Au2ZnIn2 in Pmmn
functional: DFT-r2SCAN
E_f: -0.23 eV/atom

Ba3Sr8Ca in P-31m
functional: DFT-r2SCAN
E_f: 0.00 eV/atom

C14 Laves phase ThTc2
functional: DFT-r2SCAN
E_f: -0.13 eV/atom

PbCuOsO5 in C2/c
functional: r²SCAN+U
E_f: -1.13 eV/atom

Pd6ZnIn3 in P2_1/m
functional: DFT-r2SCAN
E_f: -0.54 eV/atom

Sr2RhIr in Cm
functional: r²SCAN+rVV10
E_f: -0.20 eV/atom

TiAgZn6 in P4/mmm
functional: DFT-r2SCAN
E_f: -0.11 eV/atom

Sc12Co5Zn in Immm
functional: DFT-r2SCAN
E_f: -0.18 eV/atom

Pb2NbO2(SeO3)2Br in P21
functional: DFT-r2SCAN
E_f: -1.54 eV/atom

V5CrFe4 in P4/mmm
functional: DFT-r2SCAN
E_f: -0.07 eV/atom

Cd(BF4)I in C2/m
functional: r²SCAN+rVV10
E_f: -2.43 eV/atom

BaYCo4P4 in P4/mmm
functional: DFT-r2SCAN
E_f: -0.93 eV/atom

thallium(I) selenide in P-3m1
functional: r²SCAN+rVV10
E_f: -0.41 eV/atom
experiment: Tl2Se (phase not stated): formation enthalpy = -22.12 kcal/mol (298 K)

ScMgPd4Sn2 in R-3m
functional: DFT-r2SCAN
E_f: -0.77 eV/atom

ordered Na0.5Li0.5AgCl2 in Pmn2_1
functional: r²SCAN+rVV10
E_f: -1.38 eV/atom

Sr2Mg12Au7 in P-6
functional: DFT-r2SCAN
E_f: -0.57 eV/atom

YScIn in I4mm
functional: DFT-r2SCAN
E_f: -0.40 eV/atom

InIrBr6 in C2
functional: r²SCAN+rVV10
E_f: -0.71 eV/atom

HfNb2N in P4/nmm
functional: DFT-r2SCAN
E_f: -0.90 eV/atom

CeCrOSe2 in C2/m
functional: DFT-r2SCAN
E_f: -2.12 eV/atom

RhZn2In in I-4m2
functional: DFT-r2SCAN
E_f: -0.29 eV/atom

V5Mo in P-3m1
functional: DFT-r2SCAN
E_f: -0.06 eV/atom

Ta4NiAs in I422
functional: DFT-r2SCAN
E_f: -0.43 eV/atom

ZnCoMnF6 in P-31c
functional: r²SCAN+U
E_f: -2.62 eV/atom

Zr2CuP in P2_1/m
functional: DFT-r2SCAN
E_f: -0.94 eV/atom

Ca2NiRhSn2 in Pmc2_1
functional: DFT-r2SCAN
E_f: -0.61 eV/atom

RbAmW2O8 in C2/c
functional: DFT-r2SCAN
E_f: -2.63 eV/atom

CaLa2PdO6 in P2_1/c
functional: DFT-r2SCAN
E_f: -2.73 eV/atom

CuMg2F6 in Cmce
functional: DFT-r2SCAN
E_f: -3.08 eV/atom

Na2MgHfTe4 in P2/m
functional: r²SCAN+rVV10
E_f: -1.06 eV/atom

La2Cu(SeO3)4 in P2_1/c
functional: r²SCAN+U
E_f: -1.83 eV/atom

BiRh3Te5 in P2/m
functional: DFT-r2SCAN
E_f: -0.43 eV/atom